Si vacancy near the interface of SiO2 on 4H-SiC(11-20), 6.8 Å inside the 4H-SiC as measured from interface 2, site with 4 bonds to C
functional: DFT (r2SCAN)
remark: one site in one model; shallow levels aren't counted; the defect moves or rebonds away from this site
thermodynamically stable charge state with E$_F$ at the 4H-SiC valence band maximum: 2 e
stable charge state at the CBM of 4H-SiC: -3 e